Calculated properties

O diffusion along the Σ5 (310)[001] symmetric tilt grain boundary in fcc Au was studied in GGA-PBEsol (remark: the same calculation in r2SCAN missed its lab check), where its E_segr vs the solute in its ground-state site in bulk Au (<0 = bound) equals -0.76 eV.